DFT results

Compound; Space group; Functional; Volume-normalized absorption cross section of a small nanosphere in water (400–700 nm) [μm²/μm³]; Volume-normalized absorption cross section of a small nanosphere in water (700–1350 nm) [μm²/μm³]
AgCu4Ga3La2; P-4m2; r2SCAN; 25; 5.1
MgIn6Sn2; P-3m1; r2SCAN; 4.2; 1.1
AsHfNi; P-6m2; r2SCAN; 13; 5.9
Nb2Ni6Ta5; R-3m; r2SCAN; 12; 3.9
inverse perovskite InNTb3; -; r2SCAN; 15; 2.0
Ca2YMg6; P6/mmm; r2SCAN; 29; 5.0
Cu5InSc12; Immm; r2SCAN; 23; 5.0
MoRu; Cmmm; r2SCAN; 6.2; 2.2
Ba2AgAl; P21/m; r2SCAN; 28; 7.0
RuTa4W3; Pmmm; r2SCAN; 12; 4.2
La3Pt3Al8; C2/m; r2SCAN; 15; 4.4
Co2Pd; P-3m1; r2SCAN; 13; 2.5
Ge2Ir4Si2Zr3; Immm; r2SCAN; 12; 5.2
Pt3Ti; Pmmn; r2SCAN; 7.0; 3.3
Cu8Pt2Rh; C2/m; r2SCAN; 17; 3.7
Al6Ca2Pd; P-3m1; r2SCAN; 15; 4.1
Ca2PdZn; P21/m; r2SCAN; 38; 6.6
Ag4Ba3Mg4; Immm; r2SCAN; 33; 4.8
AgAuInLa; F-43m; r2SCAN; 27; 3.5
GeLa4S2Sb; P2/m; r2SCAN+rVV10; 14; 7.8
CuPt4Zn5; P4/mmm; r2SCAN; 23; 4.5
AgBiO6Te; P-31c; r2SCAN; 6.1; 7.7
Bi2Mg6Ni; P-62m; r2SCAN; 10; 2.9
B2NiRu5Sc2; P4/mbm; r2SCAN; 14; 3.2